At the PBEsol level, Sb substituting for Pt in CaPt2O4 (P42/mmc) (1 in 8) shows a substitution energy E_sub of -1.89 eV.